SrCaO2 (P4/mmm); RPA@r2SCAN; mixing energy relative to SrO and CaO in the Fm-3m structure 48.38 meV per atom
Sr3CaO4 (Pm-3m); RPA@r2SCAN; mixing energy relative to SrO and CaO in the Fm-3m structure 30.35 meV per atom